First-principles data

We ran r2SCAN-D4//ωB97X-D3(BJ) on the gas-phase dissociation Si(NH2)(OMe)2 → Si(NH2)(OMe) + OCH3 (remark: not checked against measurements) and found that its BDE(0 K) is 2.84 eV. When ligand exchange between [B(OH)4]⁻ and C2H5NO2 yielding [B(C2H4NO2)(OH)3]⁻ and H2O in aqueous solution (ligand, in any protonation state: glycinate) is calculated with ωB97M-V/SMD//B3LYP-D4 with 12 explicit outer waters plus a DLPNO-CCSD(T) correction found without them (remark: not checked against measurements, and ωB97M-V/SMD's mean absolute error on binding constants is 1.8 log units), the log K at 25 °C is -2.0.